Crystal; Symmetry; System; Functional; Remark; Result
LiNiAsO4; Pnma; at 300 K; r2SCAN+U; -; "frequency below which heat is carried in 100 nm grains (50%) 84 cm-1; frequency below which heat is carried in 100 nm grains (90%) 154 cm-1"
Ca4Ta2O9; P21/c; -; DFT-r2SCAN; -; "rms displacement along one axis at 0 K (Ca) 0.048 Å; rms displacement along one axis at 0 K (Ta) 0.027 Å; rms displacement along one axis at 0 K (O) 0.057 Å"
Rb3V2Br9; P63/mmc, hexagonal; -; r2SCAN+U+rVV10 and HSE06; -; "electronic permittivity 3.45; ionic permittivity 3.47; refractive index 1.86; birefringence 0.010; reflectance below the gap 0.090; electronic polarisability 46.3 Å³ per formula unit"
KInTe2; I4/mcm, tetragonal; -; r2SCAN + spin-orbit coupling; The undoped crystal's own electrons and holes change the coefficient by 10 μV/K or more up to 10¹⁸ per cm³ at 900 K, and the second set's often at heavier doping and lower temperature too. Those values hang on the gap, and on giving electrons and holes the same relaxation time. r2SCAN usually makes a gap too narrow. HSE06 gives these bands a gap of 1.58 eV; "undoped conductivity over relaxation time (a, 900 K) 0.0041 ×10¹⁸ per Ω m s; undoped conductivity over relaxation time (c, 900 K) 0.0061 ×10¹⁸ per Ω m s"
PbPo; Fm-3m; -; r2SCAN+rVV10; without LO-TO splitting; top optical phonon 19 cm⁻¹
K2PbO3; Pnma; -; DFT-r2SCAN; -; "rms displacement along one axis at 0 K (K) 0.061 Å; rms displacement along one axis at 0 K (Pb) 0.033 Å; rms displacement along one axis at 0 K (O) 0.067 Å"
Ba4P2O; Cmce, orthorhombic; holes; HSE06 + spin-orbit coupling; -; "Seebeck coefficient at 300 K (doping 1e+18 per cm³) 563 μV/K; Seebeck coefficient at 300 K (doping 1e+19 per cm³) 370 μV/K; Seebeck coefficient at 300 K (doping 1e+20 per cm³) 201 μV/K; Seebeck coefficient at 300 K (doping 1e+21 per cm³) 74 μV/K"
ordered ZnSe0.75S0.25; R3m, rhombohedral; -; DFT-r2SCAN; -; "highest phonon frequency 329 cm-1; highest longitudinal phonon frequency at gamma 329 cm-1; mean phonon frequency 168 cm-1; Debye temperature of the mean phonon frequency 322 K; widest phonon gap 0 cm-1; zero point energy 31.2 meV/atom"
CaAu2F8; I422, tetragonal; T = 600 K; DFT-r2SCAN; -; "lattice thermal conductivity 1.3 W/(m K); isotopically pure lattice thermal conductivity 1.3 W/(m K); lattice thermal conductivity in 100 nm grains 1.1 W/(m K); lattice thermal diffusivity 0.50 mm²/s; isochoric heat capacity 2.61 MJ/(m³ K); heat capacity weighted anharmonic linewidth percent of frequency 7.1"
MoTeSe; R3m, rhombohedral; -; r2SCAN and r2SCAN+rVV10; -; "refractive indices for light polarised (across c) 4.226; refractive indices for light polarised (along c) 2.812"
CaSnO2S; P4mm; -; DFT-r2SCAN; -; "rms displacement along one axis at 0 K (Ca) 0.048 Å; rms displacement along one axis at 0 K (Sn) 0.032 Å; rms displacement along one axis at 0 K (O) 0.055 Å; rms displacement along one axis at 0 K (S) 0.053 Å"
TaN; I41md; electrons; r2SCAN + spin-orbit coupling; The undoped crystal's own electrons and holes change the coefficient by 10 μV/K or more up to 10¹⁸ per cm³ at 600 K and up to 10¹⁹ at 900 K, and the second set's often at heavier doping and lower temperature too. Those values, of which some even have their sign reversed, hang on the gap, and on giving electrons and holes the same relaxation time. r2SCAN usually makes a gap too narrow. HSE06 gives these bands a gap of 0.75 eV; "Seebeck coefficient at 300 K (doping 1e+18 per cm³) -524 μV/K; Seebeck coefficient at 300 K (doping 1e+19 per cm³) -328 μV/K; Seebeck coefficient at 300 K (doping 1e+20 per cm³) -154 μV/K; Seebeck coefficient at 300 K (doping 1e+21 per cm³) -67 μV/K"
TaW3; Immm, orthorhombic; -; PBEsol + spin-orbit coupling; -; "plasma energy (a) 6.6 eV; plasma energy (b) 6.5 eV; plasma energy (c) 6.1 eV"
Na2LiAlP2; Cmce, orthorhombic; electrons; r2SCAN + spin-orbit coupling; -; "highest power factor over relaxation time (300 K) 12 ×10¹⁰ W/(m K² s); highest power factor over relaxation time (600 K) 25 ×10¹⁰ W/(m K² s); highest power factor over relaxation time (900 K) 40 ×10¹⁰ W/(m K² s)"
Sr2C3; Fdd2, orthorhombic; -; DFT-r2SCAN; -; "powder d 18.5 pm/V; largest d with pump and harmonic polarised alike 28.7 pm/V; Miller ratio 0.138 pm/V"
MAB phase Mn2AlB2; Cmmm, orthorhombic; -; DFT-r2SCAN; -; "rms displacement along one axis at 298 K (Mn) 0.057 Å; rms displacement along one axis at 298 K (Al) 0.066 Å; rms displacement along one axis at 298 K (B) 0.064 Å"
InIrSe3; R-3, rhombohedral; electrons; HSE06 + spin-orbit coupling; -; "Seebeck coefficient at 900 K (doping 1e+18 per cm³) -322 μV/K; Seebeck coefficient at 900 K (doping 1e+19 per cm³) -256 μV/K; Seebeck coefficient at 900 K (doping 1e+20 per cm³) -151 μV/K"
SrCd2Sb2; P-3m1; -; r2SCAN+rVV10; -; "mean on site force constant (Sr) 56 N/m; mean on site force constant (Cd) 60 N/m; mean on site force constant (Sb) 97 N/m"
ordered Sc4.5Al1.5N; P-3m1, trigonal; -; DFT-r2SCAN; -; "highest mode slope 8.5 cm-1/GPa; highest mode Gruneisen parameter 1.60; least Gruneisen parameter of modes from 50 cm-1 0.51; bulk modulus 92 GPa"
InTaO4; Cmmm, orthorhombic; holes; HSE06 + spin-orbit coupling; -; highest power factor over relaxation time (with a coefficient of at least 100 microvolt per K, 300 K) 5.6 ×10¹⁰ W/(m K² s)
γ-eucryptite (LiAlSiO4); Pc; at 300 K; DFT-r2SCAN; -; "cubic forces at classical thermal displacements percent of harmonic 14; four phonon percent of heat carrying phonons scattering 8; tunnelling percent of conductivity 8"
BaGe6N8; Imm2, orthorhombic; electrons; r2SCAN + spin-orbit coupling; -; "Seebeck coefficient at 900 K (doping 1e+18 per cm³) -713 μV/K; Seebeck coefficient at 900 K (doping 1e+19 per cm³) -515 μV/K; Seebeck coefficient at 900 K (doping 1e+20 per cm³) -318 μV/K; Seebeck coefficient at 900 K (doping 1e+21 per cm³) -136 μV/K"
MnOF; P41212, tetragonal; T = 300 K; r2SCAN+U; -; "median free path (heat carriers) 26 nm; median speed (heat carriers) 3.6 km/s; median lifetime (heat carriers) 6.0 ps"
Ba2TiS4; Pnma; at 300 K; r2SCAN+rVV10; -; "cubic forces at classical thermal displacements percent of harmonic 18; four phonon percent of heat carrying phonons scattering 17; tunnelling percent of conductivity 43"